Computed values

Calculations on an isolated pair of neutral Si and Co atoms (lowest electronic state found, head-on collision, by centre-of-mass energy) with scalar-relativistic LDA (remark: not checked against measurements) yield a distance of closest approach (at 1000 eV) of 0.4522 Å and a distance of closest approach (at 3000 eV) of 0.3001 Å.
Calculations on the dissociation of adsorbed SiHCH3 into adsorbed CH3 and SiH on the Si-terminated (112) surface of tetragonal WSi2 with RPBE//rev-vdW-DF2 (remark: the surface itself rearranges) yield an activation barrier from the adsorbed reactant of 1.10 eV.
Calculations on a C atom (in C7H13HfN2; bonded to H, 2 C and Hf; one of 5 alike) of the adsorbed product of the step N-Hf(C5H5)(NMe2)2* + NH3 → N-Hf(C5H5)(NH2)(NMe2)* + HNMe2 (earlier: HfCp(NMe2)3 binds at N-H and loses NMe2 as HNMe2) on β-Si3N4(0001) with 6.0 NH2 and 6.0 NH per nm² (coverage 0.67 per nm²) with PBEsol ΔSCF on r²SCAN+rVV10 geometries (remark: not checked against measurements; the product may have lower forms) yield a core-level C 1s binding-energy shift (relative to C bonded to H, 2 C and Hf in gaseous HfCp(NMe2)3) of -0.95 eV.
With DD-r²SCAN, we obtain for F on O's site next to Si on Zr's site in monoclinic ZrO2 [P21/c] (in its lowest form at each charge) (remark: not checked against measurements) a relaxation volume (charge -1, Fermi level at the valence band top) of 10.2 Å³, a relaxation volume (charge -1, Fermi level at the conduction band bottom) of 9.9 Å³, a slope of the formation energy with tensile biaxial strain in the (001) plane (charge -1, Fermi level at the valence band top) of -94 meV/% and a slope of the formation energy with tensile strain under uniaxial stress along [100] (charge -1, Fermi level at the valence band top) of -119 meV/%.
With DFT (PBEsol), we obtain for polar orthorhombic (Pca21) HfO2 with Al on 6.25% of the cation sites and compensating vacancies on 1.56% of the O sites ((111) film at 0% biaxial strain, one quasi-random Hf30Al2O63 cell, single domain, axis 1 the long one and 3 along the polarization as counted from fluorite) (remark: not checked against measurements) an elastic constant C44 of 71 GPa, an elastic constant C55 of 59 GPa and an elastic constant C66 of 103 GPa.
With scalar-relativistic MP2, we obtain for a pair of neutral Rh and Cs atoms in vacuum (lowest state found, E(AB) − E(A) − E(B)) (remark: not checked against measurements; far from CCSD(T), as second order isn't enough) an interaction energy (1.6 Å apart) of 13.70 eV, an interaction energy (1.8 Å apart) of 2.468 eV, an interaction energy (2 Å apart) of -1.836 eV and an interaction energy (2.2 Å apart) of -3.095 eV.
With PBE0-D3(BJ)//ωB97X-D3(BJ), we obtain for the splitting of a free PtOBr2 molecule into neutral PtOBr and Br fragments (remark: not checked against measurements; includes a large, rough spin-orbit shift; a ground state's spin is unsure) a bond dissociation energy at 0 K of 1.87 eV.
With transition-state theory with Eckart tunneling on ωB97M-V//ωB97X-D3(BJ), we obtain for the gas-phase oxidative-addition pathway from W(CO)5 + HCl to WHCl(CO)5 (remark: this method missed its lab check on rates; overstated, as the saddle lies below the reactants; may be far slower at low pressure) a log10 of the reaction probability per collision (100 °C, high-pressure limit) of -0.2, a log10 of the reaction probability per collision (200 °C, high-pressure limit) of -0.6, a log10 of the reaction probability per collision (300 °C, high-pressure limit) of -1.1 and a log10 of the reaction probability per collision (400 °C, high-pressure limit) of -1.4.
With transition-state theory with Eckart tunneling on r²SCAN-D4//ωB97X-D3(BJ), we obtain for the gas-phase ligand-exchange reaction Al(C2H5)3 + Si2H6 → AlH(C2H5)2 + CH3CH2SiH2SiH3 (remark: not checked against measurements) a log10 of the rate constant in cm³ molecule⁻¹ s⁻¹ (100 °C, high-pressure limit) of -25.8, a log10 of the rate constant in cm³ molecule⁻¹ s⁻¹ (200 °C, high-pressure limit) of -23.6, a log10 of the rate constant in cm³ molecule⁻¹ s⁻¹ (300 °C, high-pressure limit) of -22.1 and a log10 of the rate constant in cm³ molecule⁻¹ s⁻¹ (400 °C, high-pressure limit) of -21.0.
Calculations on the fourth transition state in the aqueous cleavage of the In-O bond of In(OH)2(H2O)-OZn(OH)(H2O)2 (a cluster model of an oxide of In, Ga, Zn or Sn, such as IGZO or ITO) by HF2⁻ (3 further explicit waters, etchant at 1 mol/L, a path on which the metal first binds the new group; at this point: In-O breaks) with ωB97M-V/SMD//B3LYP-D4 yield a In-O Wiberg bond order (bond to the leaving group) of 0.05, an intrinsic atomic orbital charge on the central In of 1.60 e and an intrinsic atomic orbital charge on the leaving O of -0.86 e.
Calculations on an O atom (of a hydroxyl; neighbours In at 2.18 Å (which has 3 O), In at 2.38 Å (6 O), In at 2.42 Å (5 O); H at 0.969 Å; 0.97 Å from the defect) at interstitial H (charge -1; as a hydroxyl; nearest metals Ga at 2.6 Å, In at 2.7 Å, In at 2.7 Å, In at 2.9 Å and Zn at 3.0 Å) in amorphous InGaZnO4 with a low mass density of 5.24 g cm⁻³ with LAK ΔSCF on r²SCAN geometries (remark: a learned potential made the glass; metals trap two of the electrons, and in HSE06 such forms are almost never as stable as charge +1; includes a lasting rearrangement of the glass; without the cell's charged background, about 0.2 eV higher per unit of positive charge) yield a core-level O 1s binding-energy shift (relative to its element's mean in the defect-free film) of 1.13 eV.
Calculations on c-Ge (Fd-3m) at a substitutional As doping level of 2.0×10²⁰ cm⁻³ (atomic fraction 0.463%) (periodic charge-neutral doping, pristine r2SCAN lattice constants, SOC not included, using the L-valley conduction band edge) with TASK on r²SCAN geometries (remark: not checked against measurements) yield an energy of the conduction valley at Γ relative to the band edge (undoped host) of -0.077 eV, a change on doping in the energy of the conduction valley at Γ relative to the band edge of -0.037 eV, an energy of the conduction valley at 0.81 of the way from Γ to X relative to the band edge (undoped host) of 0.439 eV and a change on doping in the energy of the conduction valley at 0.81 of the way from Γ to X relative to the band edge of -0.002 eV.
With r²SCAN+rVV10 on r²SCAN geometries, we obtain for cleavage on the (11-20) plane of Al2O3 [R-3c] (corundum-type structure, cut between atomic planes 0.54 Å apart, with O outermost on both sides) (remark: not checked against measurements) a relaxed work of separation (both faces together, in the 1×1 cell) of 5.06 J/m², a rigid work of separation (both faces together, unrelaxed) of 6.54 J/m² and a peak traction (in rigid separation, estimated at r2SCAN's peak opening) of 50.9 GPa.
With LC-ωPBE-D3(BJ)/SMD//B3LYP-D4 with no outer waters, we obtain for the aqueous conversion of [Ni(C7H4O3)(H2O)4] (octahedral, triplet, ligand bound by 1 carboxyl O and 1 phenolic O) to [Ni(C7H4O3)(H2O)3] (square pyramidal, triplet, ligand bound by 1 carboxyl O and 1 phenolic O) (balanced by liquid water; ligand, in any protonation state: salicylate) (remark: not checked against measurements) a standard Gibbs energy change at 25 °C of 12.1 kJ/mol.
With PBE0-D3(BJ)//ωB97X-D3(BJ), we obtain for the reaction GaCl(PH3)(g) + e⁻ → Ga(PH3)⁺(g) + Cl(g) + 2e⁻ (remark: not checked against measurements) a thermochemical threshold energy at 0 K of 10.00 eV.
With PBEsol at r²SCAN's lattice, we obtain for the N–Au complex (N_Si–Au_Si) in Si (trigonal C_3v center, charge q = 0) (remark: the ground state's spin is unsure; another spin is lower in r2SCAN) a mean distance from N to 3 Si neighbours (for the defect's N, 64-site cell, one k-point) of 1.863 Å.
With r²SCAN-D4//ωB97X-D3(BJ), we obtain for the gas-phase dissociative electron attachment e⁻ + Zn(SMe)2 → Zn(SMe)⁻ + SMe (remark: not checked against measurements) a thermochemical threshold energy at 0 K of 1.65 eV.
Calculations on an In atom (bonded to 4 O and 1 H; to 5 O without the defect; 1.99 Å from the defect) at an O vacancy holding two H (charge +2; as one H on metal and a hydroxyl; the missing O was bonded to 2 In, 1 Ga and 1 Zn; nearest metals Ga at 1.7 Å, In at 2.2 Å, Zn at 2.6 Å, In at 2.7 Å and Ga at 3.7 Å) in amorphous phase of In-Ga-Zn-O with 1:3:2 cation stoichiometry with r2SCAN meta-GGA (remark: not checked against measurements; a learned potential made the glass; without the cell's charged background, about 0.2 eV higher per unit of positive charge; with the core hole its sign may differ) yield an initial-state In 1s binding-energy shift (relative to its element's mean in the defect-free film) of 0.89 eV and an initial-state In 1s binding-energy shift (relative to the same atom without the defect) of 0.57 eV.
Calculations on the gas-phase ion-pair dissociation e⁻ + HfCl(NH2) → Hf(NH2)⁺ + Cl⁻ + e⁻ with PBE0-D3(BJ)//ωB97X-D3(BJ) (remark: not checked against measurements; the spin-orbit correction may lower a closed shell slightly too much) yield a thermochemical threshold energy at 0 K of 7.93 eV.
With HSE06+rVV10 on r²SCAN+rVV10 geometries, we obtain for one W atom on free-standing monolayer 1H-MoSe2 with a vacancy of one Mo and three of its Se neighbours (cut from the upper face) (remark: the same calculation in r2SCAN+rVV10 missed its lab check) a binding energy (at its deepest site, against the free atom, positive if bound) of 8.21 eV, an energy relative to the free atom (at the transition state for passing through) of -6.34 eV, an energy relative to an adatom on the pristine sheet (at its deepest site) of -6.65 eV and an energy relative to an adatom on the pristine sheet (at the transition state for passing through) of -4.78 eV.
Calculations on the reaction MoO2Cl2 → MoOCl2* + O* at a full inhibitor layer of acetic acid (bound by AcOH → C2H3O2* + ½ H2; 7.6 per nm²) on clean ruthenium (0001) surface (surface cell area 1.57 nm²) with optB88-vdW//r²SCAN+rVV10 (remark: not checked against measurements; the adsorbed precursor is ionized, so this holds only at about one per cell; the inhibitors move aside, over an unknown barrier) yield an activation barrier (from the adsorbed state) of 2.68 eV.
Calculations on a shorted capacitor of tetragonal (P4mm) BaTiO3 (001) between Pt(001) electrodes (21 cation planes thick, ending in BaO, fcc Pt strained to fit the film, abrupt single-domain model) with r²SCAN+rVV10 (remark: not checked against measurements) yield a lower principal strain of the electrode to fit the film (positive if tensile) of 0.8 % and a higher principal strain of the electrode to fit the film (positive if tensile) of 0.8 %.
Calculations on an O atom (bonded to 1 In and 3 Zn; 3.91 Å from the defect) at interstitial H (charge -1; as H on metal; nearest metals Zn at 1.6 Å, In at 1.9 Å, Zn at 2.7 Å, Zn at 2.8 Å and Zn at 2.8 Å) in non-crystalline In-Zn oxide of metal composition In:Zn = 1:2 with r2SCAN meta-GGA (remark: not checked against measurements; a learned potential made the glass; the structure isn't a minimum in HSE06; usually not the lowest form at this charge; without the cell's charged background, about 0.2 eV higher per unit of positive charge; with the core hole its sign may differ) yield an initial-state O 1s binding-energy shift (relative to its element's mean in the defect-free film) of 0.22 eV and an initial-state O 1s binding-energy shift (relative to the same atom without the defect) of 0.00 eV.
With optB86b-vdW on r²SCAN geometries, we obtain for vacancy-mediated migration of Ru in niobium nitride NbN [P-6m2, No. 187] (at a Nb lattice site with a paired Nb vacancy, rich limits bounded by the pure elements or by spontaneously forming vacancies, no competing compounds included) (remark: the same calculation in r2SCAN missed its lab check; diffusion in real samples may be far faster) an activation energy of diffusion with equilibrium vacancies (Nb-rich) of 5.86 eV and an activation energy of diffusion with equilibrium vacancies (N-rich) of 3.19 eV.